DFT results

ordered Sn0.2Ge0.8Te (space group Immm) by r2SCAN+rVV10 → mean Bader atomic volume of tin 23.9 Å^3, mean Bader atomic volume of germanium 20.5 Å^3, mean Bader atomic volume of tellurium 33.4 Å^3
BaSnF6 (space group R-3) by r²SCAN → mean Bader atomic volume of barium 23.2 Å^3, mean Bader atomic volume of tin 9.2 Å^3, mean Bader atomic volume of fluorine 14.1 Å^3
Y2ScP2 (space group P4/mbm) by r²SCAN → mean Bader atomic volume of yttrium 16.0 Å^3, mean Bader atomic volume of scandium 18.4 Å^3, mean Bader atomic volume of phosphorus 27.8 Å^3
C5H7FO4 (space group P21/c) by r2SCAN+rVV10 → mean Bader atomic volume of carbon 6.6 Å^3, mean Bader atomic volume of hydrogen 5.5 Å^3, mean Bader atomic volume of oxygen 14.8 Å^3, mean Bader atomic volume of fluorine 13.8 Å^3
C28H40Cl4N2Nb (space group P1) by r2SCAN+rVV10 → mean Bader atomic volume of nitrogen 11.3 Å^3, mean Bader atomic volume of hydrogen 6.8 Å^3, mean Bader atomic volume of niobium 11.3 Å^3, mean Bader atomic volume of carbon 9.4 Å^3, mean Bader atomic volume of chlorine 30.9 Å^3
K2NiF4-type calcium orthosilicate (space group I4/mmm) by r²SCAN → mean Bader atomic volume of calcium 11.0 Å^3, mean Bader atomic volume of silicon 2.5 Å^3, mean Bader atomic volume of oxygen 12.4 Å^3
K4AgPu3S8 (space group C2/m) by r2SCAN+rVV10 → mean Bader atomic volume of potassium 20.8 Å^3, mean Bader atomic volume of silver 20.2 Å^3, mean Bader atomic volume of plutonium 19.4 Å^3, mean Bader atomic volume of sulfur 31.2 Å^3
Nb4Mo3Rh (space group Pmmm) by r²SCAN → mean Bader atomic volume of niobium 14.6 Å^3, mean Bader atomic volume of molybdenum 18.0 Å^3, mean Bader atomic volume of rhodium 19.4 Å^3
(NH4)2S5 (space group P2_1/c) by r2SCAN+rVV10 → mean Bader atomic volume of nitrogen 15.8 Å^3, mean Bader atomic volume of hydrogen 3.0 Å^3, mean Bader atomic volume of sulfur 27.2 Å^3
CuRhSe2 (space group R-3m) by r²SCAN → mean Bader atomic volume of copper 22.4 Å^3, mean Bader atomic volume of rhodium 15.5 Å^3, mean Bader atomic volume of selenium 23.2 Å^3
Sc4CoRu2In (space group R-3m) by r²SCAN → mean Bader atomic volume of scandium 10.8 Å^3, mean Bader atomic volume of cobalt 19.5 Å^3, mean Bader atomic volume of ruthenium 26.5 Å^3, mean Bader atomic volume of indium 24.5 Å^3
NaYCoCl6 (space group P-31c) by r2SCAN+U+rVV10 → mean Bader atomic volume of sodium 9.3 Å^3, mean Bader atomic volume of yttrium 13.9 Å^3, mean Bader atomic volume of cobalt 10.6 Å^3, mean Bader atomic volume of chlorine 31.1 Å^3
Sc3Ru (space group Pnma) by r²SCAN → mean Bader atomic volume of scandium 15.5 Å^3, mean Bader atomic volume of ruthenium 38.4 Å^3
ZrTi5Rh6 (space group Cmmm) by r²SCAN → mean Bader atomic volume of zirconium 13.4 Å^3, mean Bader atomic volume of titanium 9.8 Å^3, mean Bader atomic volume of rhodium 20.2 Å^3
CaRh6Si3As (space group P-6m2) by r²SCAN → mean Bader atomic volume of calcium 12.3 Å^3, mean Bader atomic volume of rhodium 16.8 Å^3, mean Bader atomic volume of silicon 11.9 Å^3, mean Bader atomic volume of arsenic 12.6 Å^3
TaVNi (space group Amm2) by r²SCAN → mean Bader atomic volume of tantalum 16.1 Å^3, mean Bader atomic volume of vanadium 11.4 Å^3, mean Bader atomic volume of nickel 13.7 Å^3
Tl2PdCl4 (space group P4/mmm) by r2SCAN+rVV10 → mean Bader atomic volume of thallium 29.8 Å^3, mean Bader atomic volume of palladium 21.0 Å^3, mean Bader atomic volume of chlorine 28.4 Å^3
Sr3Rh2Sn7 (space group Cmmm) by r²SCAN → mean Bader atomic volume of strontium 19.8 Å^3, mean Bader atomic volume of rhodium 24.6 Å^3, mean Bader atomic volume of tin 30.0 Å^3
Tl3MnCl6 (space group P-1) by r2SCAN+U+rVV10 → mean Bader atomic volume of thallium 28.5 Å^3, mean Bader atomic volume of manganese 11.3 Å^3, mean Bader atomic volume of chlorine 29.7 Å^3
FrBiMgTe3 (space group P2_1/m) by r2SCAN+rVV10 → mean Bader atomic volume of francium 45.0 Å^3, mean Bader atomic volume of bismuth 26.9 Å^3, mean Bader atomic volume of magnesium 7.3 Å^3, mean Bader atomic volume of tellurium 51.5 Å^3
SrAu6Ge3 (space group R3) by r²SCAN → mean Bader atomic volume of strontium 18.8 Å^3, mean Bader atomic volume of gold 24.2 Å^3, mean Bader atomic volume of germanium 17.1 Å^3
Mg3Pd4Pt3P2 (space group Cmmm) by r²SCAN → mean Bader atomic volume of magnesium 6.4 Å^3, mean Bader atomic volume of palladium 19.9 Å^3, mean Bader atomic volume of platinum 24.3 Å^3, mean Bader atomic volume of phosphorus 15.5 Å^3
CsPuSnCl6 (space group P312) by r2SCAN+U → mean Bader atomic volume of cesium 40.5 Å^3, mean Bader atomic volume of plutonium 20.8 Å^3, mean Bader atomic volume of tin 22.8 Å^3, mean Bader atomic volume of chlorine 36.1 Å^3
CsY(SO4)2 (space group P-3) by r²SCAN → mean Bader atomic volume of cesium 36.8 Å^3, mean Bader atomic volume of yttrium 12.6 Å^3, mean Bader atomic volume of sulfur 3.5 Å^3, mean Bader atomic volume of oxygen 17.8 Å^3
LiAsF6·H2O (space group Imma) by r²SCAN → mean Bader atomic volume of lithium 3.0 Å^3, mean Bader atomic volume of hydrogen 2.2 Å^3, mean Bader atomic volume of arsenic 5.0 Å^3, mean Bader atomic volume of oxygen 16.7 Å^3, mean Bader atomic volume of fluorine 14.3 Å^3
AgAsF6 (silver(I) hexafluoroarsenate) (space group Fm-3m) by r²SCAN → mean Bader atomic volume of silver 20.5 Å^3, mean Bader atomic volume of arsenic 5.1 Å^3, mean Bader atomic volume of fluorine 15.5 Å^3
La5Ir2O12 (space group C2/m) by r²SCAN → mean Bader atomic volume of lanthanum 19.0 Å^3, mean Bader atomic volume of iridium 12.2 Å^3, mean Bader atomic volume of oxygen 14.5 Å^3
La2CoPdN (space group P4/mmm) by r²SCAN → mean Bader atomic volume of lanthanum 21.4 Å^3, mean Bader atomic volume of cobalt 16.6 Å^3, mean Bader atomic volume of palladium 27.8 Å^3, mean Bader atomic volume of nitrogen 12.1 Å^3
Ba8Ag2P (space group C2/m) by r²SCAN → mean Bader atomic volume of barium 52.0 Å^3, mean Bader atomic volume of silver 56.3 Å^3, mean Bader atomic volume of phosphorus 43.4 Å^3
GdI2Cl (space group C2/m) by r2SCAN+rVV10 → mean Bader atomic volume of gadolinium 17.5 Å^3, mean Bader atomic volume of iodine 51.5 Å^3, mean Bader atomic volume of chlorine 35.0 Å^3
ordered ScIrGa1.5Al0.5 (space group Cm) by r²SCAN → mean Bader atomic volume of scandium 11.3 Å^3, mean Bader atomic volume of iridium 27.1 Å^3, mean Bader atomic volume of gallium 16.4 Å^3, mean Bader atomic volume of aluminum 8.8 Å^3
CuCoPdO4 (space group Imma) by r2SCAN+U → mean Bader atomic volume of copper 12.3 Å^3, mean Bader atomic volume of cobalt 7.3 Å^3, mean Bader atomic volume of palladium 11.2 Å^3, mean Bader atomic volume of oxygen 10.3 Å^3